DFT results

Pt3Ni3Al2 intermetallic (space group Pmmm, orthorhombic) by EAM (force field) => volume 13 Å³ per atom
potassium sodium fluoride (K2Na3F5) (space group I4/mmm, tetragonal) by DFT-PBEsol (remark: without LO-TO splitting) => top optical phonon 358 cm⁻¹
Ti2PtS2Se4 (space group P3m1) by DFT (LDA) (remark: doubtful: it includes the strain energy of another functional's geometry) => energy of formation -1.0 eV per atom
GaAlN2 (space group Cm) by DFT (LDA) => energy of formation -1.3 eV per atom
delta-WN (space group P-6m2, hexagonal), ε_biax = -1.5% in the (0001) plane by DFT-PBEsol => strain normal to the (0001) plane 1.274 %
Ni4AgAuSn2 intermetallic (space group P4/mmm, tetragonal), ε_biax = +0.75% in the (001) plane by DFT-PBE => volume 15 Å³ per atom
ZrSSe, isolated sheet by PW91 => calculated smallest direct gap 1.245 eV
MgCo6Si4Ge2 (space group P3m1), +2% biaxial strain in the (0001) plane, other dimensions held by BLYP => density of states within about 0.4 eV of the Fermi level 0.505 states/eV per atom
barium mercury tin selenide (BaHg2SnSe4) (space group I222, orthorhombic) by PET-OMat-S (machine-learned potential) (remark: without LO-TO splitting) => top optical phonon 212 cm⁻¹
1T-TiSe2, ε_biax = -0.8% in the (0001) plane by PBE+D3(BJ) => strain normal to the (0001) plane 0.435 %
hafnium zirconium vanadium oxide (Hf2ZrV2O10) (space group R3m, rhombohedral) by DFT-PBEsol => volume 10 Å³ per atom
gold indium antimonide (Au2In3Sb) (space group R3m, rhombohedral), ε_biax = -1% in the (0001) plane by DFT-PBEsol => density of states within about 0.2 eV of the Fermi level 0.363 states/eV per atom, mean in-plane stress, positive in tension -1.039 GPa